Simulation summary

At the r²SCAN level, tin at the platinum position (site 3 of 4) in a sheet of ordered PtS0.75Se1.25 (on 1 of 12 sublattice sites) shows a unit-cell edge length a of 3.647 Å, a b-axis length of 12.63 Å, a thickness between the outermost atoms of 2.920 Å, an average distance from the dopant site to its 6 nearest neighbors of 2.662 Å and a change in the in-plane area per atom of 0.388 %.
At the r²SCAN level, TaV2 Laves phase (space group No. 227) shows a unit-cell edge length a of 7.108 Å. In experiments on TaV2 (Fd-3m), a = 7.16 Å (MgCu2 type, neutron diffraction).
At the HSE level, hexagonal CsZnAs (space group No. 187) shows a unit-cell edge length a of 4.279 Å, a lattice constant c of 5.900 Å, a mass density of 4.850 g/cm3, a ⟨dNN⟩ of 2.929 Å and a smallest interatomic separation of 2.470 Å.
At the r²SCAN level, monoclinic Mg2Hg5Te7 (space group No. 8) shows a unit-cell edge length a of 8.024 Å, a b-axis length of 4.632 Å and a lattice constant c of 26.51 Å.
At the r²SCAN level, WAlO4 (space group Pmmm) shows a unit-cell edge length a of 2.893 Å, a b-axis length of 6.469 Å, a lattice constant c of 6.565 Å, a mass density of 7.429 g/cm3, a ⟨dNN⟩ of 1.921 Å and a mean interatomic distance between aluminum and its 6 nearest neighbouring atoms of 1.957 Å. As measured, WAlO4 (C2/m) has a density of 7.69 g/cm³ (single crystal).
According to r²SCAN, Mo substituting for W in Hf2Ta2WC5 (space group R-3m) (1 in 4) has a unit-cell edge length a of 3.193 Å, a lattice constant c of 38.92 Å, an average distance from the dopant site to its 6 nearest neighbors of 2.231 Å and a relative change in volume per atom of 0.034 %.
According to GGA-PBEsol, gold at the nickel position in tetragonal NiAl2O4 (space group No. 141) (on 1 of 4 sublattice sites) has a unit-cell edge length a of 5.758 Å, a lattice constant c of 8.186 Å, an average distance from the dopant site to its 4 nearest neighbors of 2.121 Å and a relative change in volume per atom of 3.323 %.
At the r2SCAN+D3(BJ) level, orthorhombic ordered In0.5Ga0.5Se (space group No. 51) shows a unit-cell edge length a of 16.68 Å, a b-axis length of 3.886 Å and a lattice constant c of 6.766 Å.